{"compound": "HfZrO4", "space_group": "Pc", "system": "(W_Hf–V_Zr) defect complex, polar orthorhombic phase, Hf and Zr in alternate (001) planes, charge -1, spin 1/2, about C1 symmetry, nucleus: Zr with 7 O at 2.04 to 2.31 Å, 3.22 Å from the atom with the most spin", "method": "HSE06", "remark": "this charge is never the stable one; the isotropic part is numerically unsure by about 3 MHz; the isotropic part lacks core polarization", "⁹¹Zr Fermi contact term A_iso [MHz]": 1.89}
{"compound": "monoclinic ZrO2", "space_group": "P21/c", "system": "Si on Zr's site next to Sr on Zr's site, charge -1, spin 1/2, about C1 symmetry, nucleus: Zr with 7 O at 2.03 to 2.24 Å, 2.21 Å from the atom with the most spin", "method": "DD-PBE0 on HSE06 geometries", "remark": "this charge is never the stable one; the isotropic part is numerically unsure by about 3 MHz; the isotropic part lacks core polarization", "⁹¹Zr Fermi contact term A_iso [MHz]": 7.08}